Computed values

## Ti2NbMn2 (space group Cmcm, No. 63)
r²SCAN results
Ti 3d orbital occupancy per atom: 2.9
centre of gravity of the occupied Ti 3d states with respect to the Fermi energy: -1.61 eV
Nb 4d orbital occupancy per atom: 4.4
centre of gravity of the occupied Nb 4d states with respect to the Fermi energy: -2.30 eV
Mn 3d orbital occupancy per atom: 6.0
centre of gravity of the occupied Mn 3d states with respect to the Fermi energy: -1.48 eV

## TiCrSi2 (space group Pbam, No. 55)
r²SCAN results
Ti 3d orbital occupancy per atom: 3.0
centre of gravity of the occupied Ti 3d states with respect to the Fermi energy: -2.20 eV
Cr 3d orbital occupancy per atom: 5.5
centre of gravity of the occupied Cr 3d states with respect to the Fermi energy: -2.17 eV
Si 3p orbital occupancy per atom: 2.9
centre of gravity of the occupied Si 3p states with respect to the Fermi energy: -3.99 eV

## La2CrPdAs2O2 (space group P-4m2, No. 115)
r²SCAN results
O 2p orbital occupancy per atom: 4.7
centre of gravity of the occupied O 2p states with respect to the Fermi energy: -4.08 eV

## Ca(NH3)2(BH4)2 (space group Pbcn, No. 60)
r²SCAN+rVV10 results
B 2p orbital occupancy per atom: 2.9
barycentre of the filled part of the B 2p band referenced to the valence band edge Ev: -1.22 eV
N 2p orbital occupancy per atom: 4.4
barycentre of the filled part of the N 2p band referenced to the valence band edge Ev: -3.57 eV
H 1s orbital occupancy per atom: 0.8
barycentre of the filled part of the H 1s band referenced to the valence band edge Ev: -3.18 eV

## Ba2Pt3CuGe4 (space group P-4m2)
r²SCAN results
Ge 4s orbital occupancy per atom: 1.6
centre of gravity of the occupied Ge 4s states with respect to the Fermi energy: -8.57 eV
Ge 4p orbital occupancy per atom: 3.1
centre of gravity of the occupied Ge 4p states with respect to the Fermi energy: -3.16 eV

## Sr2YCu2CoO7 (space group Fmmm, No. 69)
r²SCAN+U results
Y 4d orbital occupancy per atom: 1.2
barycentre of the filled part of the Y 4d band referenced to the valence band edge Ev: -3.44 eV
Cu 3d orbital occupancy per atom: 9.2
barycentre of the filled part of the Cu 3d band referenced to the valence band edge Ev: -3.80 eV
Co 3d orbital occupancy per atom: 6.9
barycentre of the filled part of the Co 3d band referenced to the valence band edge Ev: -4.22 eV

## CaCd2As2 (space group P-3m1, No. 164)
r²SCAN results
Cd 4d orbital occupancy per atom: 10
barycentre of the filled part of the Cd 4d band referenced to the valence band edge Ev: -8.99 eV
As 4s orbital occupancy per atom: 1.8
barycentre of the filled part of the As 4s band referenced to the valence band edge Ev: -10.76 eV
As 4p orbital occupancy per atom: 4.8
barycentre of the filled part of the As 4p band referenced to the valence band edge Ev: -2.43 eV

## Sc2ZrNi4Ge2Si2 (space group Immm, No. 71)
r²SCAN results
Ge 4s orbital occupancy per atom: 1.4
centre of gravity of the occupied Ge 4s states with respect to the Fermi energy: -9.54 eV
Ge 4p orbital occupancy per atom: 3.3
centre of gravity of the occupied Ge 4p states with respect to the Fermi energy: -3.68 eV
Si 3p orbital occupancy per atom: 3.2
centre of gravity of the occupied Si 3p states with respect to the Fermi energy: -3.17 eV

## CsTlUBr6 (space group P-31c, No. 163)
r²SCAN+U results
Cs 5p orbital occupancy per atom: 6.0
barycentre of the filled part of the Cs 5p band referenced to the valence band edge Ev: -7.35 eV
Tl 6s orbital occupancy per atom: 2.0
barycentre of the filled part of the Tl 6s band referenced to the valence band edge Ev: -3.55 eV
Tl 6p orbital occupancy per atom: 0.7
U 6d orbital occupancy per atom: 2.2

## Ba4Mg3In (space group P4/mmm)
r²SCAN results
Ba 5p orbital occupancy per atom: 6.0
centre of gravity of the occupied Ba 5p states with respect to the Fermi energy: -14.20 eV
In 5s orbital occupancy per atom: 1.7
centre of gravity of the occupied In 5s states with respect to the Fermi energy: -4.95 eV
In 5p orbital occupancy per atom: 2.8
centre of gravity of the occupied In 5p states with respect to the Fermi energy: -0.91 eV

## Rb2PdF4 (space group P4/mmm, No. 123)
r²SCAN results
Rb 4p orbital occupancy per atom: 6.0
barycentre of the filled part of the Rb 4p band referenced to the valence band edge Ev: -9.36 eV
Pd 4d orbital occupancy per atom: 8.4
barycentre of the filled part of the Pd 4d band referenced to the valence band edge Ev: -1.67 eV
F 2p orbital occupancy per atom: 5.7
barycentre of the filled part of the F 2p band referenced to the valence band edge Ev: -3.85 eV

## Ag5In2F12 (space group C2/m, No. 12)
r²SCAN results
Ag 4d orbital occupancy per atom: 9.8
barycentre of the filled part of the Ag 4d band referenced to the valence band edge Ev: -1.46 eV
In 5s orbital occupancy per atom: 0.4
barycentre of the filled part of the In 5s band referenced to the valence band edge Ev: -6.39 eV
In 5p orbital occupancy per atom: 0.5
barycentre of the filled part of the In 5p band referenced to the valence band edge Ev: -4.83 eV

## KCdMnCl6 (space group C2/c, No. 15)
r²SCAN+U+rVV10 results
Cl 3p orbital occupancy per atom: 5.6
barycentre of the filled part of the Cl 3p band referenced to the valence band edge Ev: -1.91 eV

## Na3PuSb2Te6 (space group C2/m, No. 12)
r²SCAN+rVV10 results
Pu 6d orbital occupancy per atom: 2.1
Pu 5f orbital occupancy per atom: 5.4
barycentre of the filled part of the Pu 5f band referenced to the valence band edge Ev: -0.74 eV
Sb 5s orbital occupancy per atom: 2.0
barycentre of the filled part of the Sb 5s band referenced to the valence band edge Ev: -8.46 eV
Sb 5p orbital occupancy per atom: 2.6

## Ag2HgGeTeS3 (space group Cm, No. 8)
r²SCAN+rVV10 results
Ag 4d orbital occupancy per atom: 9.8
barycentre of the filled part of the Ag 4d band referenced to the valence band edge Ev: -3.72 eV
Hg 5d orbital occupancy per atom: 10
barycentre of the filled part of the Hg 5d band referenced to the valence band edge Ev: -7.14 eV
Ge 4s orbital occupancy per atom: 1.3
barycentre of the filled part of the Ge 4s band referenced to the valence band edge Ev: -10.58 eV

## Fe(NH3)3F3 (space group P21/c, No. 14)
r²SCAN+U+rVV10 results
Fe 3d orbital occupancy per atom: 5.6
barycentre of the filled part of the Fe 3d band referenced to the valence band edge Ev: -5.70 eV
N 2p orbital occupancy per atom: 4.4
barycentre of the filled part of the N 2p band referenced to the valence band edge Ev: -4.75 eV
H 1s orbital occupancy per atom: 0.4
barycentre of the filled part of the H 1s band referenced to the valence band edge Ev: -6.17 eV

## Y2Rh5GaB2 (space group P4/mbm)
r²SCAN results
Ga 4p orbital occupancy per atom: 2.3
centre of gravity of the occupied Ga 4p states with respect to the Fermi energy: -3.18 eV
B 2p orbital occupancy per atom: 2.4
centre of gravity of the occupied B 2p states with respect to the Fermi energy: -4.15 eV

## Hf2Ru5AlB2 (space group P4/mbm, No. 127)
r²SCAN results
Hf 5d orbital occupancy per atom: 2.8
centre of gravity of the occupied Hf 5d states with respect to the Fermi energy: -2.70 eV
Ru 4d orbital occupancy per atom: 7.3
centre of gravity of the occupied Ru 4d states with respect to the Fermi energy: -2.52 eV
Al 3p orbital occupancy per atom: 2.2
centre of gravity of the occupied Al 3p states with respect to the Fermi energy: -3.09 eV

## FeGeF6 (space group P-1, No. 2)
r²SCAN+U results
F 2p orbital occupancy per atom: 5.6
barycentre of the filled part of the F 2p band referenced to the valence band edge Ev: -5.36 eV

## C12H10N2S2 (space group P21, No. 4)
r²SCAN+rVV10 results
S 3p orbital occupancy per atom: 3.7
barycentre of the filled part of the S 3p band referenced to the valence band edge Ev: -3.33 eV

## Rh3Ga16 (space group Ccce, No. 68)
r²SCAN results
Rh 4d orbital occupancy per atom: 8.3
centre of gravity of the occupied Rh 4d states with respect to the Fermi energy: -3.39 eV
Ga 4s orbital occupancy per atom: 1.1
centre of gravity of the occupied Ga 4s states with respect to the Fermi energy: -6.46 eV
Ga 4p orbital occupancy per atom: 1.9
centre of gravity of the occupied Ga 4p states with respect to the Fermi energy: -4.22 eV

## Cs2CdH2Br6 (space group C2/m)
r²SCAN+rVV10 results
Br 4p orbital occupancy per atom: 5.6
barycentre of the filled part of the Br 4p band referenced to the valence band edge Ev: -1.59 eV

## C16H12CdCl2N4O2 (space group C2/c, No. 15)
r²SCAN+rVV10 results
Cd 4d orbital occupancy per atom: 10
barycentre of the filled part of the Cd 4d band referenced to the valence band edge Ev: -6.60 eV
C 2p orbital occupancy per atom: 2.7
barycentre of the filled part of the C 2p band referenced to the valence band edge Ev: -4.84 eV
O 2p orbital occupancy per atom: 4.7
barycentre of the filled part of the O 2p band referenced to the valence band edge Ev: -3.21 eV

## Y6Ir5Al7 (space group P63/mcm)
r²SCAN results
Y 4d orbital occupancy per atom: 2.1
centre of gravity of the occupied Y 4d states with respect to the Fermi energy: -2.33 eV
Ir 5d orbital occupancy per atom: 8.0
centre of gravity of the occupied Ir 5d states with respect to the Fermi energy: -2.76 eV
Al 3p orbital occupancy per atom: 2.3
centre of gravity of the occupied Al 3p states with respect to the Fermi energy: -2.96 eV

## Y2Ag3Sn (space group Fmmm, No. 69)
r²SCAN results
Y 4d orbital occupancy per atom: 2.1
centre of gravity of the occupied Y 4d states with respect to the Fermi energy: -2.07 eV
Ag 4d orbital occupancy per atom: 9.8
centre of gravity of the occupied Ag 4d states with respect to the Fermi energy: -5.00 eV
Sn 5s orbital occupancy per atom: 1.4
centre of gravity of the occupied Sn 5s states with respect to the Fermi energy: -7.67 eV

## GdBi3V4O16 (space group C222)
r²SCAN results
Gd 5d orbital occupancy per atom: 1.1
barycentre of the filled part of the Gd 5d band referenced to the valence band edge Ev: -2.92 eV
Gd 4f orbital occupancy per atom: 7.1
barycentre of the filled part of the Gd 4f band referenced to the valence band edge Ev: -2.48 eV
Bi 6s orbital occupancy per atom: 1.8
barycentre of the filled part of the Bi 6s band referenced to the valence band edge Ev: -7.56 eV

## Bi6US12 (space group R-3, No. 148)
r²SCAN+rVV10 results
Bi 6s orbital occupancy per atom: 2.0
barycentre of the filled part of the Bi 6s band referenced to the valence band edge Ev: -9.79 eV
Bi 6p orbital occupancy per atom: 2.1
U 6d orbital occupancy per atom: 2.9
U 5f orbital occupancy per atom: 2.8
barycentre of the filled part of the U 5f band referenced to the valence band edge Ev: -1.05 eV

## V3Ru3Pt2 (space group Pmmm, No. 47)
r²SCAN results
V 3d orbital occupancy per atom: 3.8
centre of gravity of the occupied V 3d states with respect to the Fermi energy: -2.20 eV
Ru 4d orbital occupancy per atom: 7.3
centre of gravity of the occupied Ru 4d states with respect to the Fermi energy: -2.89 eV
Pt 5d orbital occupancy per atom: 8.8
centre of gravity of the occupied Pt 5d states with respect to the Fermi energy: -4.40 eV

## Ti6Ga3Al (space group P21/m, No. 11)
r²SCAN results
Al 3p orbital occupancy per atom: 2.5
centre of gravity of the occupied Al 3p states with respect to the Fermi energy: -2.71 eV

## La2GaAl (space group Amm2, No. 38)
r²SCAN results
Ga 4p orbital occupancy per atom: 2.3
centre of gravity of the occupied Ga 4p states with respect to the Fermi energy: -1.44 eV
Al 3p orbital occupancy per atom: 2.1
centre of gravity of the occupied Al 3p states with respect to the Fermi energy: -1.48 eV

## Y3CuSnSe7 (space group P63)
r²SCAN results
Y 4d orbital occupancy per atom: 1.7
Cu 3d orbital occupancy per atom: 9.7
barycentre of the filled part of the Cu 3d band referenced to the valence band edge Ev: -1.69 eV
Sn 5s orbital occupancy per atom: 1.3
barycentre of the filled part of the Sn 5s band referenced to the valence band edge Ev: -8.21 eV
Sn 5p orbital occupancy per atom: 2.0

## Rb3BaMg2F9 (space group P-3m1, No. 164)
r²SCAN results
Rb 4p orbital occupancy per atom: 6.0
barycentre of the filled part of the Rb 4p band referenced to the valence band edge Ev: -7.05 eV
Ba 5p orbital occupancy per atom: 5.9
barycentre of the filled part of the Ba 5p band referenced to the valence band edge Ev: -8.50 eV
F 2p orbital occupancy per atom: 5.8
barycentre of the filled part of the F 2p band referenced to the valence band edge Ev: -0.89 eV